{"compound": "bare Ru(0001)", "system": "RuO4 adsorbed on a full inhibitor layer of 1-hexyne (bound by BuCCH → C6H9* + ½ H2; 6.3 per nm²), 1.57 nm² cell", "method": "transition-state theory on rev-vdW-DF2//r²SCAN+rVV10", "remark": "not checked against measurements; the adsorbed precursor is ionized, so this holds only at about one per cell; with estimated vibrations", "Arrhenius E_a for molecular desorption at 250 °C [eV]": 0.59, "150 °C rate constant for desorption as the intact molecule, as log10(k/s⁻¹)": 8.4, "250 °C rate constant for desorption as the intact molecule, as log10(k/s⁻¹)": 9.7, "350 °C rate constant for desorption as the intact molecule, as log10(k/s⁻¹)": 10.6}